crystal; system; theory; remark; result
La-doped orthorhombic Pbcn HfO₂ with 6.25% of cation sites doped and charge-compensating O vacancies on 1.56% of O sites; polar-phase (001) in-plane lattice, ε_∥ = -2%, this phase in its lowest-energy epitaxial orientation, single quasirandom Hf₃₀La₂O₆₃ supercell; r2SCAN+rVV10; not checked against measurements; "shortest axis of the pseudocubic unit cell 4.943 Å; median of the three pseudocubic lattice parameters 5.158 Å; largest pseudocubic lattice parameter 5.693 Å"
fluorinated α-Al₂O₃(0001), θ(F) = 15.3 nm⁻²; ligand transfer F* + BI3 → I* + BFI2, which hands I to a top Al atom (originally bonded to 3 O and 3 F), lateral cell area of 1.37 nm²; r2SCAN+rVV10; "not checked against measurements; a surface atom is also pulled from its site"; energy change from the separated reactants to the products as adsorbed, desorption not included 1.71 eV